Simulation summary

crystal & symmetry & system & theory & remark & result \\
\hline
protolytic elimination of HBr from TaBr$_{5}$ + CH$_{3}$OH to form Ta(CH$_{3}$O)Br$_{4}$ in the gas phase & - & - & ωB97X-D3(BJ) & - & activation entropy at 298 K and 1 bar relative to the separated reactants on the singlet surface -157.0 J/(mol K); zero-point energy correction to the activation enthalpy from separated reactants (singlet pathway) -10.1 kJ/mol \\
beta-Si$_{3}$N$_{4}$ & - & O$_\text{N}$, N site type: 3 × Si at mean 1.74 Å, spin polarization 1 μB at q = -2 and 0 μB at q = -3, metastable minimum used for q = -3 & HSE & it has rearranged away from the named sites; one charge is never the lowest (negative U) & configuration coordinate displacement ΔQ for the -2/-3 transition 1.76 amu^½ Å; max. atomic displacement, -2/-3 0.17 Å \\
low-density a-InGaZnO$_{4}$ model with ρ = 4.75 g·cm⁻³ & - & O vacancy (charge +1; the missing O was bonded to 1 In, 1 Ga and 1 Zn; nearest metals In at 1.7 Å, Zn at 1.9 Å, Ga at 2.7 Å, Zn at 2.9 Å and Zn at 3.6 Å) & HSE & not checked against measurements; a learned potential made the glass & ΔE vs. the mean of the q+1 and q−1 charge states (state q never stable if ΔE > 0) 0.07 eV \\
C in bcc Nb at the Σ = 3 symmetric tilt boundary, GB plane (111), rotation axis [1$\bar{1}$0] & - & 1 solute atom per 0.76 nm² & GGA-PBEsol & only its sign in r2SCAN was checked against measurements; a lower structure of the clean boundary exists & Rice-Wang embrittlement energy per solute atom, signed negative for embrittlers and positive for cohesion enhancers, solute at its lowest-energy site on either fracture surface 0.60 eV \\
polar-oriented Al$_{0.25}$Ga$_{0.75}$N with Si$_{3}$N$_{4}$ overlayers & - & model's 47 Si atoms bonded to four N in the amorphous Si3N4 in a stack & PBEsol on HSE06 geometries & atoms' shifts narrowly missed their lab check; one small model of the interface; the frozen core made Si's shifts 12% too large in test molecules & average initial-state binding-energy shift ΔE$_{B}$ of the Si 2p level from its mean in the interior of the amorphous Si$_{3}$N$_{4}$ -0.02 eV; minimum initial-state ΔBE(Si 2p) vs. mean line in the a-Si$_{3}$N$_{4}$ interior -0.94 eV; max. initial-state Si 2p BE shift (vs. mean BE inside the a-Si$_{3}$N$_{4}$) 1.06 eV \\
Si$_{28}$B$_{6}$P$_{4}$O$_{75}$ glass (a borophosphosilicate with Si, B and P in the atomic proportions 14:3:2) & - & reaction B-O + H2O → B-OH + H-O of one molecule with one B-O bond, single representative site, bond length 1.35 Å, bond angle 142° at the leaving O, nearest neighbors 3 O for the attacked B and 1 B and 1 Si for the leaving O & PBE0-D3(BJ) on r2SCAN+rVV10 geometries & the same calculation in r2SCAN+rVV10 missed its lab check on reaction energies; the glass is a bond-switching model & ΔE$_{rxn}$ (vs. free molecule + empty glass, negative = favourable) -0.12 eV \\
Li$_{2}$MgTl & Fm$\bar{3}$m, cubic & at the r2SCAN equilibrium geometry & LAK + Boltzmann transport with a constant relaxation time & the same calculation in r2SCAN missed its lab check on Hall coefficients for a constant mean free path & normal Hall coefficient at 295 K (low field, negative for n-type conduction) 0.717 ×10⁻¹⁰ m³/C \\
Σ3 (111) symmetric tilt grain boundary about the [1$\bar{1}$0] axis in CsCl-type RuAl, with Cl substituting for Al & - & segregant areal density 3.24 nm^-2 & r²SCAN & - & d$_{min}$(Cl-Ru) 2.31 Å; d$_{min}$(Cl-Al) 2.86 Å; Bader charge q$_{B}$ of the Cl impurity -0.52 e; expansion normal to the boundary relative to the clean boundary 0.05 Å \\
bare CoSi2(111), ending in a Si-Co-Si trilayer & - & surface Co atom (bonded to H and 7 Si; 0.5 Å below the adsorbate-free surface's top heavy atom) beside reacted SiHMe3 (split into C3H9Si (on Co) and H (on Co and Si)), coverage 0.91 per nm² & RPBE ΔSCF on r2SCAN+rVV10 geometries & its lab check passed, but had no case like this; its calibration, in a metal, may not carry over; other products may be lower & Co 2p3/2 BE (vs. E$_{F}$, one-point calibration to experiment) 778.50 eV \\
F⁻-induced Si–N scission of Si(OSiH$_{3}$)(NH$_{2}$)$_{2}$-NHSiH$_{3}$ (SiON cluster model) in water & - & explicit solvation by 3 further H2O, 1 mol dm⁻³ etchant, by an associative mechanism & ωB97M-V/SMD//B3LYP-D4 & this method missed its lab check & electronic energy of the post-reaction complex with respect to the separated reactants -79.1 kJ/mol \\
gaseous CMe2 & - & name: dimethylcarbon & r2SCAN-D4//ωB97X-D3(BJ) & not checked against measurements; a ground state's spin is unsure & vertical ionization potential 7.96 eV; AIE 7.17 eV \\
the gas-phase dissociation Ir(EtCp)(CO)2⁻ → Ir(EtCp)(CO)⁻ + CO & - & - & ωB97M-V//ωB97X-D3(BJ) & not checked against measurements & E$_{diss}$ at 0 K 1.33 eV \\